{"formula": "ZnSiP", "sg": "Cm", "xc": "r2SCAN+rVV10", "zinc 3d density of states at the Fermi energy per eV per zinc atom": 0.002, "silicon 3p density of states at the Fermi energy per eV per silicon atom": 0.027, "phosphorus 3p density of states at the Fermi energy per eV per phosphorus atom": 0.027}
{"formula": "Pd3La7", "sg": "P63mc", "xc": "r2SCAN meta-GGA", "lanthanum 5d density of states at the Fermi energy per eV per lanthanum atom": 1.15, "lanthanum 4f density of states at the Fermi energy per eV per lanthanum atom": 0.11, "palladium 4d density of states at the Fermi energy per eV per palladium atom": 0.12}
{"formula": "CuRuZr4", "sg": "Cmmm", "xc": "r2SCAN meta-GGA", "zirconium 4d density of states at the Fermi energy per eV per zirconium atom": 0.57, "ruthenium 4d density of states at the Fermi energy per eV per ruthenium atom": 0.41, "copper 3d density of states at the Fermi energy per eV per copper atom": 0.076}
{"formula": "In3La4Si", "sg": "Pmm2", "xc": "r2SCAN meta-GGA", "lanthanum 5d density of states at the Fermi energy per eV per lanthanum atom": 0.67, "lanthanum 4f density of states at the Fermi energy per eV per lanthanum atom": 0.052, "indium 5s density of states at the Fermi energy per eV per indium atom": 0.010, "indium 5p density of states at the Fermi energy per eV per indium atom": 0.27, "silicon 3p density of states at the Fermi energy per eV per silicon atom": 0.11}
{"formula": "ZrAu3Zn", "sg": "C2/m", "xc": "r2SCAN meta-GGA", "zirconium 4d density of states at the Fermi energy per eV per zirconium atom": 0.56, "gold 5d density of states at the Fermi energy per eV per gold atom": 0.051, "zinc 3d density of states at the Fermi energy per eV per zinc atom": 0.006}
{"formula": "NiCr3", "sg": "Pm-3n", "xc": "r2SCAN meta-GGA", "chromium 3d density of states at the Fermi energy per eV per chromium atom": 0.60, "nickel 3d density of states at the Fermi energy per eV per nickel atom": 0.43}
{"formula": "Al10V", "sg": "Fd-3m", "xc": "r2SCAN meta-GGA", "vanadium 3d density of states at the Fermi energy per eV per vanadium atom": 1.00, "aluminum 3p density of states at the Fermi energy per eV per aluminum atom": 0.23}
{"formula": "KTe6", "sg": "C2/c", "xc": "r2SCAN+rVV10", "tellurium 5s density of states at the Fermi energy per eV per tellurium atom": 0.008, "tellurium 5p density of states at the Fermi energy per eV per tellurium atom": 0.14}
{"formula": "Zn2Pt8Sb", "sg": "C2/m", "xc": "r2SCAN meta-GGA", "platinum 5d density of states at the Fermi energy per eV per platinum atom": 0.71, "zinc 3d density of states at the Fermi energy per eV per zinc atom": 0.013, "antimony 5s density of states at the Fermi energy per eV per antimony atom": 0.12, "antimony 5p density of states at the Fermi energy per eV per antimony atom": 0.30}
{"formula": "Ga5NiCa", "sg": "P4/mmm", "xc": "r2SCAN meta-GGA", "calcium 3d density of states at the Fermi energy per eV per calcium atom": 0.24, "nickel 3d density of states at the Fermi energy per eV per nickel atom": 0.33, "gallium 4s density of states at the Fermi energy per eV per gallium atom": 0.062, "gallium 4p density of states at the Fermi energy per eV per gallium atom": 0.21}
{"formula": "Mg5CaSr4", "sg": "P4/mmm", "xc": "r2SCAN meta-GGA", "strontium 4d density of states at the Fermi energy per eV per strontium atom": 1.04, "calcium 3d density of states at the Fermi energy per eV per calcium atom": 0.86}
{"formula": "Pd2ZrHf", "sg": "Pmc21", "xc": "r2SCAN meta-GGA", "hafnium 5d density of states at the Fermi energy per eV per hafnium atom": 0.92, "zirconium 4d density of states at the Fermi energy per eV per zirconium atom": 1.08, "palladium 4d density of states at the Fermi energy per eV per palladium atom": 0.14}
{"formula": "Ca4CuIn3", "sg": "P4/mmm", "xc": "r2SCAN meta-GGA", "calcium 3d density of states at the Fermi energy per eV per calcium atom": 0.42, "copper 3d density of states at the Fermi energy per eV per copper atom": 0.077, "indium 5s density of states at the Fermi energy per eV per indium atom": 0.039, "indium 5p density of states at the Fermi energy per eV per indium atom": 0.53}
{"formula": "Al3CoY3Ge2", "sg": "P-62m", "xc": "r2SCAN meta-GGA", "yttrium 4d density of states at the Fermi energy per eV per yttrium atom": 0.40, "cobalt 3d density of states at the Fermi energy per eV per cobalt atom": 0.51, "aluminum 3p density of states at the Fermi energy per eV per aluminum atom": 0.13, "germanium 4s density of states at the Fermi energy per eV per germanium atom": 0.008, "germanium 4p density of states at the Fermi energy per eV per germanium atom": 0.074}
{"formula": "SnNi4Se8", "sg": "F-43m", "xc": "r2SCAN meta-GGA", "nickel 3d density of states at the Fermi energy per eV per nickel atom": 0.51, "tin 5s density of states at the Fermi energy per eV per tin atom": 0.088, "tin 5p density of states at the Fermi energy per eV per tin atom": 0.15, "selenium 4p density of states at the Fermi energy per eV per selenium atom": 0.47}
{"formula": "Zn16Nb", "sg": "Cmcm", "xc": "r2SCAN meta-GGA", "niobium 4d density of states at the Fermi energy per eV per niobium atom": 1.00, "zinc 3d density of states at the Fermi energy per eV per zinc atom": 0.006}